Calculated properties

crystal  symmetry  system  method  remark  result
amorphous In-Ga-Zn oxide (In:Ga:Zn = 2:1:1)  -  O atom (bonded to 2 Ga and 1 Zn; to 1 In, 1 Ga and 1 Zn without the defect; 1.57 Å from the defect) at an O vacancy (charge +2; the missing O was bonded to 1 In, 2 Ga and 1 Zn; nearest metals Ga at 2.1 Å, Ga at 2.2 Å, In at 2.7 Å, Ga at 3.0 Å and Zn at 3.1 Å)  LAK on r2SCAN geometries  such values missed their lab check; a learned potential made the glass; includes a lasting rearrangement of the glass  ¹⁷O quadrupolar coupling constant C_Q -5.25 MHz
amorphous SiO<sub>2</sub> surface bearing 4.1 OH groups per nm²  -  reaction O-H* + MoCl5 → O-MoCl4* + HCl at a full inhibitor layer of (dimethylamino)trimethylsilane (bound by SiMe3(NMe2) + H* → SiC3H9* + C2H7N; 2.8 per nm²), less one molecule per cell,, in-plane cell area 1.45 nm²  HSE06-D3(BJ)//r2SCAN+rVV10  not checked against measurements; one patch of a glass that a learned potential made; the slab has a lower form  transition-state energy relative to the separated reactants 0.19 eV; activation energy E<sub>a</sub> referenced to the adsorbed state 1.00 eV; shift of the transition-state energy by the inhibitor, inhibited less uninhibited surface, each at its best site 0.70 eV; reaction energy including product desorption, relative to the separated reactants 0.03 eV
breakup of surface-bound SiHI<sub>3</sub> into surface-bound SiHI<sub>2</sub> and I fragments on (021)-oriented, Si-terminated C49 TiSi<sub>2</sub> (crystal axes chosen so that a < c < b)  -  -  RPBE//rev-vdW-DF2  the saddle is mainly another motion than the bond's breaking  E<sub>TS</sub> relative to the gas-phase reactant 0.66 eV
a-InGaZnO<sub>4</sub> cooled at a rate of 3 × 10¹² K/s  -  O atom (bonded to 2 In and 1 Zn at 1.89 to 2.04 Å), quenched structure 1, no defects  HSE06 on r2SCAN geometries  such values missed their lab check; a learned potential made the glass  ¹⁷O quadrupolar coupling constant C_Q 5.96 MHz
product complex (PC) for the ligand exchange RhF<sub>6</sub>(g) + AlH<sub>3</sub>(g) → RhHF<sub>5</sub>(g) + AlH<sub>2</sub>F(g)  -  spin quartet  PBE0-D3(BJ)//ωB97X-D3(BJ)  not checked against measurements  H<sub>rel</sub> (298 K, separated reactants as zero) -616.7 kJ/mol
reactant complex of the gas-phase abstraction Ti(N(CH3)2)4 + H → Ti(CH3NCH2)(N(CH3)2)3 + H2  -  doublet state  ωB97X-D3(BJ)  -  length of the C–H bond that is cleaved in the reaction 1.10 Å; C-H MBO (bond broken on reaction) 0.94; hydrogen–hydrogen distance for the bond formed by the reaction 2.34 Å; bond order (Mayer) of the H-H bond created by the reaction 0.00
pristine W(110)  -  HfCl4 adsorbed on a full inhibitor layer of 1,3-diisopropylimidazol-2-ylidene (bound by IiPr → C9H15N2* + ½ H2; 1.3 per nm²), less one molecule per cell,, in-plane cell area 1.48 nm²  transition-state theory on r2SCAN+rVV10  not checked against measurements; with estimated vibrations  Arrhenius activation energy of molecular desorption at 250 °C 3.21 eV; log10(A<sub>des</sub> / s⁻¹) for molecular desorption at 250 °C 18.3; log10 of the rate constant for non-dissociative desorption in s⁻¹ at 150 °C -20.0; log10 of the rate constant for non-dissociative desorption in s⁻¹ at 250 °C -12.6; log10 of the rate constant for non-dissociative desorption in s⁻¹ at 350 °C -7.7
amorphous oxide with a metal composition of In:Ga:Zn = 4:1:1  -  Zn atom (bonded to 5 O; 3.91 Å from the defect) at interstitial H (charge +1; as a hydroxyl; nearest metals In at 2.7 Å, Ga at 2.7 Å, In at 2.7 Å, In at 2.8 Å and In at 2.9 Å)  HSE06 on r2SCAN geometries  such values missed their lab check; a learned potential made the glass  ⁶⁷Zn quadrupole coupling C_Q (eQV_zz/h) 26.7 MHz
Pt(MeCp) adsorbed on Pt(111)  -  -  rev-vdW-DF2  -  nearest-neighbour distance from adsorbate Pt to surface Pt 2.58 Å; longest intra-adsorbate Pt-C bond length 2.27 Å; longest C–C bond in the adsorbed species 1.49 Å
solid ZnCl<sub>2</sub>  Pna21  etch reaction ZnCl2(s) + 2 THF(g) → ZnCl2(THF)2(g)  ωB97M-V//r2SCAN+rVV10  only r2SCAN+rVV10 has a lab check's verdict  overall reaction energy, normalized per atom removed -0.10 eV
the reaction CH3CHC(O)CCHC* → CH2CHC(O)CCHC* + H* on Mo(110)  -  -  r2SCAN+rVV10//rev-vdW-DF2  the same calculation in rev-vdW-DF2 missed its lab check  intrinsic activation energy of the surface step, from the adsorbed reactant 0.32 eV
amorphous Al<sub>2</sub>O<sub>3</sub> surface bearing 7.2 OH groups per nm²  -  tetrakis(dimethylamido)hafnium adsorbed on a full inhibitor layer of aniline (bound by aniline + OH* → C6H6N* + H2O; 4.5 per nm²), at a gas pressure of 10 Pa, in a 1.11 nm² simulation cell  transition-state theory on ωB97M-V//r2SCAN+rVV10  not checked against measurements; one patch of a glass that a learned potential made; the slab has a lower form; with estimated vibrations  log10(θ) at adsorption-desorption equilibrium for the intact molecule, 250 °C, reactions ignored -8.2
single gas-phase pair of neutral N and Cu atoms  -  lowest electronic state found, classical scattering, repulsive part of the potential, vs. center-of-mass energy  scalar-relativistic MP2  not checked against measurements  momentum transfer cross-section σ<sub>mt</sub> at a collision energy of 100 eV 2.02 Å²; momentum transfer cross-section σ<sub>mt</sub> at a collision energy of 300 eV 1.15 Å²; momentum transfer cross-section σ<sub>mt</sub> at a collision energy of 1000 eV 0.568 Å²; momentum transfer cross-section σ<sub>mt</sub> at a collision energy of 3000 eV 0.243 Å²
Rh (rhodium)  Fm-3m  free-standing 0.27 nm thick (110) film, 2-monolayer film, J ∥ [001], 300 K  RPBE on rescaled r2SCAN geometries  not checked against measurements  ballistic conductance per unit width for a Fermi level shift of -0.2 eV 4.61 G₀/nm; ballistic conductance per unit width for a Fermi level shift of -0.1 eV 4.49 G₀/nm; ballistic conductance per unit width for a Fermi level shift of +0.1 eV 5.63 G₀/nm; ballistic conductance per unit width for a Fermi level shift of +0.2 eV 6.34 G₀/nm
gaseous ZnEt(OMe)  -  name: ethyl(methoxo)zinc  PBE0-D3(BJ)//ωB97X-D3(BJ)  not checked against measurements  vertical IP 9.25 eV; AIE 8.82 eV
amorphous Si3N4 with 4.3 NH2 and 4.3 NH per nm², carrying the product of Ru(chd)(CO)3 → Ru(chd)(CO)2* + CO  -  H2 adsorbed, 1.16 nm² cell  transition-state theory on r2SCAN+rVV10  not checked against measurements; one patch of a glass that a learned potential made; the slab has a lower form  Arrhenius activation energy of molecular desorption at 250 °C 0.10 eV; log10(A<sub>des</sub> / s⁻¹) for molecular desorption at 250 °C 13.1; log10 of the rate constant for non-dissociative desorption in s⁻¹ at 150 °C 12.0; log10 of the rate constant for non-dissociative desorption in s⁻¹ at 250 °C 12.2; log10 of the rate constant for non-dissociative desorption in s⁻¹ at 350 °C 12.3; log10 of the rate constant for non-dissociative desorption in s⁻¹ at 450 °C 12.4
wurtzite gallium nitride  P6<sub>3</sub>mc  gallium vacancy defect, total magnetization (μB): 0 for q = +1, 1 for q = 0, metastable minimum for q = 0  HSE06  the spin is unsure; may be a broken-symmetry spin state; such values missed their lab check  PL band width W(0 K) for electron capture by the +1 state 0.31 eV
the aqueous cleavage of the Ge-Sn bond of GeH3-SnH3 (a cluster model of GeSn) by HF2⁻  -  3 further explicit waters, etchant at 1 mol/L, direct path with no adduct  LC-ωPBE-D3(BJ)/SMD//B3LYP-D4  this method missed its lab check; no saddle was found, so a constrained structure stands in for it  ΔG(TS1) vs. separated reactants (Ge-F forms, Ge-Sn breaks, 25 °C) 141.7 kJ/mol; Gibbs free energy of TS2 (Ge–O bond formation) relative to the separated reactants at 25 °C 141.5 kJ/mol
amorphous La2O3  -  reaction La-O + HF → La-F + H-O of one molecule with one La-O bond, at one 2.46 Å bond picked as typical, with the attacked La bonded to 7 O, and the leaving O to 4 La at angles of 104°, 106° and 135° to the bond  PBE0-D3(BJ) on r2SCAN+rVV10 geometries  a learned potential made the glass  calculated band gap at Γ of the host cell before the molecule is added 5.51 eV
ClF<sub>3</sub> on clean NiAl(110)  -  coverage 1.08 per nm², reacted: split into Cl (on Al and Ni) and 3 × F (on Al), 3 Cl-F bonds opened  rev-vdW-DF2  -  shortest F(adsorbate)-Al(surface) bond length 1.66 Å
C  Fd-3m  slip by 1/6[11-2] on (111), in the glide set, with 2×10²⁰ free holes per cm³  r2SCAN  -  Burgers vector magnitude of the slip 1.453 Å
wurtzite AlN with Sc on 50% of the cation sites  -  (0001) film at +1% biaxial strain, one quasi-random Al24Sc24N48 cell, uniform polarization reversal through the layered hexagonal structure  r2SCAN+rVV10  not checked against measurements  activation barrier for ferroelectric switching 40.7 meV per formula unit; reaction energy of polarization switching, E<sub>final</sub> − E<sub>initial</sub>, without dopant rearrangement 1.4 meV per formula unit
OsSi (osmium monosilicide)  Pm-3m  Os excess of 0.2 at.%  RPBE + transition-state theory with r2SCAN vibrations  the same calculation in r2SCAN missed its lab check on diffusion in compounds; a lower path may exist  diffusion activation energy Q of Os for net transport, not tracer diffusion, at 300 °C 3.13 eV; log10 D_Os (cm²/s) at 100 °C, net transport, not tracer -48.1; log10 D_Os (cm²/s) at 300 °C, net transport, not tracer -33.3; log10 D_Os (cm²/s) at 400 °C, net transport, not tracer -29.2
monoclinic (P21/c) HfO2 with Y on 12.5% of the cation sites and compensating vacancies on 3.12% of the O sites  -  stress-free, one quasi-random Hf28Y4O62 cell  r2SCAN+rVV10  not checked against measurements  Hill-averaged bulk modulus 192 GPa; Hill shear modulus, G<sub>H</sub> 93 GPa
Ru (ruthenium)  P6<sub>3</sub>/mmc  jump of one solute Ir atom into a neighboring Ru vacancy, migration path of 2.64 Å, initial-to-final site vector (0.33, 0.67, 0.5) in crystal coordinates  r2SCAN + a wind-force scattering model  this method missed its lab check; its sign is often wrong in transition metals  electron-wind parameter K = ρZ_wind for I ∥ jump vector, counted negative when the wind drives the atom along the electron flow 93 micro-ohm cm; electromigration wind coefficient K, ρ × Z*<sub>wind</sub>, with j ∥ c (negative = force in the direction of electron flow) 100 micro-ohm cm; K (Z<sub>wind</sub> × ρ, electron wind), j ⊥ c, negative in the direction of electron flow 81 micro-ohm cm
2H-aluminum nitride  -  phosphorus atom occupying an aluminum lattice site, charge +1, spin 1/2, about Cs symmetry, nucleus: Al with 4 N at 1.87 to 1.93 Å, 3.18 Å from the atom with the most spin  HSE06  this charge is never the stable one; the isotropic part lacks core polarization  ²⁷Al isotropic hyperfine coupling constant 72.4 MHz; ²⁷Al anisotropic hyperfine constant b (A∥ = a + 2b) 4.08 MHz
surface reaction Al(CH<sub>3</sub>CH(CH<sub>2</sub>)CH<sub>3</sub>)_ads → Al_ads + CH<sub>3</sub>CH(CH<sub>2</sub>)CH<sub>3</sub>_ads on Al/Ir-terminated IrAl(110)  -  -  harmonic transition-state theory on RPBE//rev-vdW-DF2  a much lower path may exist  base-10 logarithm of the forward reaction rate constant in s⁻¹ at 200 °C -8.5; base-10 logarithm of the forward reaction rate constant in s⁻¹ at 300 °C -4.8; base-10 logarithm of the forward reaction rate constant in s⁻¹ at 400 °C -2.2; log10 of the reverse rate constant in s⁻¹ at 300 °C, per site at unit coverages 5.6
dissociative attachment of a free electron to ZrCl<sub>3</sub>(OCH<sub>2</sub>CF<sub>3</sub>) (gas phase, products ZrCl<sub>2</sub>(OCH<sub>2</sub>CF<sub>3</sub>)⁻ and Cl)  -  -  r2SCAN-D4//ωB97X-D3(BJ)  not checked against measurements  thermochemical threshold at 0 K 4.03 eV
CaPtSi  P2<sub>1</sub>3  crystal structure from r2SCAN  HSE06  -  average carrier speed at the Fermi level 7.04 ×10⁵ m/s
zinc-blende GaP  F-43m  vacancy of Ga next to a vacancy of P, charge +2, spin 1, about Cs symmetry, nucleus: P with 4 Ga at 2.36 to 2.38 Å, 6.61 Å from the atom with the most spin, mean of 2 alike  HSE06  the isotropic part lacks core polarization  smallest-magnitude principal value of the ³¹P hyperfine tensor 3.62 MHz; intermediate-magnitude principal value of the ³¹P hyperfine tensor 4.07 MHz; strongest principal phosphorus-31 hyperfine coupling 28.8 MHz
WC  P-6m2  free-standing 0.44 nm thick (11-20) film, 3 atomic layers, 300 K, current along [1-100]  RPBE on rescaled r2SCAN geometries  not checked against measurements; functionals differ widely on its moments  ballistic conductance per unit width 3.63 G₀/nm; ballistic conductance per unit cross-sectional area 0.639 ×10¹⁵ S/m²; (G<sub>bal</sub>/A)/(G<sub>bal</sub>/A)_bulk 2.33; conductivity normalised by its bulk value at the same constant τ 1.63; relative contribution of the majority spin channel to the total ballistic conductance 43 %
gas-phase dissociation GeH3(iPr) → GeH2(iPr) + H  -  -  PBE0-D3(BJ)//ωB97X-D3(BJ)  not checked against measurements  0 K bond dissociation energy 3.45 eV